dangling bond of Ge3≡Ge• type near the Ge(001)/Al₂O₃ interface, 0.7 Å into the Ge from interface 1, the upper (001) face of Ge against Al2O3, total charge 0, reaction: Ge-H → H in one of that atom's back bonds | r²SCAN (remark: one path at one site in one model; a route with other bond changes is lower; only H's modes are counted; not checked against measurements) | zero-point energy correction to the forward activation energy, with hydrogen: -0.030 eV | ΔZPE of the forward barrier for D: -0.021 eV | ZPE(transition state) − ZPE(final state) for hydrogen: -0.019 eV | zero-point shift of the backward barrier, ²H: -0.013 eV | ZPE correction to the reaction energy (H): -0.011 eV | change in reaction energy due to zero-point energy, deuterated: -0.008 eV
Si₂Ge≡Si• defect at the SiO₂/Si₀.₅Ge₀.₅(001) interface, Si₀.₅Ge₀.₅ pseudomorphic to Si, 0.8 Å into the Si0.5Ge0.5 from interface 2, total charge 0, reaction: Si-H + NH3 → Si-NH2 + H2 | r²SCAN (remark: one path at one site in one model; may include a change elsewhere in the stack; only H's modes are counted; not checked against measurements) | zero-point energy correction to the forward activation energy, with hydrogen: -0.204 eV | ΔZPE of the forward barrier for D: -0.144 eV | ZPE(transition state) − ZPE(final state) for hydrogen: -0.063 eV | zero-point shift of the backward barrier, ²H: -0.044 eV | ZPE correction to the reaction energy (H): -0.141 eV | change in reaction energy due to zero-point energy, deuterated: -0.100 eV
unsaturated bond on a Si atom bonded to three other Si atoms, close to the interface of SiO₂ on Si(001), model 3, 0.8 Å into the Si from interface 2, total charge 0, reaction: Si• + H2O → Si-OH + H | r²SCAN (remark: one path at one site in one model; the bonds that change differ from those named; the released atom ends up bonded, not free; an end point may not be fully relaxed; the path dips below its end; the reactants have a lower arrangement; the products have a lower arrangement; only H's modes are counted; not checked against measurements) | zero-point energy correction to the forward activation energy, with hydrogen: -0.206 eV | ΔZPE of the forward barrier for D: -0.146 eV | ZPE(transition state) − ZPE(final state) for hydrogen: -0.068 eV | zero-point shift of the backward barrier, ²H: -0.048 eV | ZPE correction to the reaction energy (H): -0.138 eV | change in reaction energy due to zero-point energy, deuterated: -0.097 eV
oxygen vacancy (V_O) close to the interface of ZnO(112̄0) with amorphous Al₂O₃, 2.3 Å into the ZnO from interface 1, total charge +2, reaction: H in the O vacancy + H on a nearby anion → the vacancy + H2 | r²SCAN (remark: one path at one site in one model; the H2 is bound to the site; the end is hardly a minimum; only H's modes are counted, with one too many at the saddle; not checked against measurements) | zero-point energy correction to the forward activation energy, with hydrogen: -0.096 eV | ΔZPE of the forward barrier for D: -0.068 eV | ZPE(transition state) − ZPE(final state) for hydrogen: -0.004 eV | zero-point shift of the backward barrier, ²H: -0.003 eV | ZPE correction to the reaction energy (H): -0.092 eV | change in reaction energy due to zero-point energy, deuterated: -0.065 eV
near-interfacial V_O in Si₀.₇₅Ge₀.₂₅(001)/SiO₂/HfO₂ (Si₀.₇₅Ge₀.₂₅ pseudomorphic to Si), 2.6 Å into the amorphous SiO2 from interface 1, the upper (001) face of Si0.75Ge0.25 against SiO2, total charge 0, reaction: among the atoms of Si-Si + H2O, a step that breaks Si-H and O-H and forms Si-H and O-H | r²SCAN (remark: one path at one site in one model; a more direct path may be much lower; only H's modes are counted; not checked against measurements) | zero-point energy correction to the forward activation energy, with hydrogen: 0.006 eV | ΔZPE of the forward barrier for D: 0.004 eV | ZPE(transition state) − ZPE(final state) for hydrogen: 0.017 eV | zero-point shift of the backward barrier, ²H: 0.012 eV | ZPE correction to the reaction energy (H): -0.011 eV | change in reaction energy due to zero-point energy, deuterated: -0.007 eV
Si₄O₅N₂/Si(001) interface, Si dangling bond (backed by three Si, a model of the Pb1 centre) near the interface, 1.0 Å into the Si from interface 2, total charge +1, reaction: Si-H → H in one of that atom's back bonds | r²SCAN (remark: one path at one site in one model; the bonds that change differ from those named; only H's modes are counted, with one too many at the saddle; the same calculation in HSE06 missed its lab check) | zero-point energy correction to the forward activation energy, with hydrogen: -0.035 eV | ΔZPE of the forward barrier for D: -0.025 eV | ZPE(transition state) − ZPE(final state) for hydrogen: -0.043 eV | zero-point shift of the backward barrier, ²H: -0.030 eV | ZPE correction to the reaction energy (H): 0.008 eV | change in reaction energy due to zero-point energy, deuterated: 0.005 eV
an O vacancy near the interface of orthorhombic Hf0.5Zr0.5O2(100) on amorphous SiO2, 0.3 Å into the orthorhombic Hf0.5Zr0.5O2 from interface 2, total charge 0, reaction: the O vacancy + H2 → 2 H on its cations | r²SCAN (remark: one path at one site in one model; may include a change elsewhere in the stack; only H's modes are counted; not checked against measurements) | zero-point energy correction to the forward activation energy, with hydrogen: 0.068 eV | ΔZPE of the forward barrier for D: 0.048 eV | ZPE(transition state) − ZPE(final state) for hydrogen: -0.062 eV | zero-point shift of the backward barrier, ²H: -0.044 eV | ZPE correction to the reaction energy (H): 0.130 eV | change in reaction energy due to zero-point energy, deuterated: 0.092 eV